compound	symmetry	method	D(E) averaged from about 0.2 eV below to about 0.2 eV above E_F [states/eV per atom]
Ge3Si2C	P3m1	DFT (r2SCAN)	0.073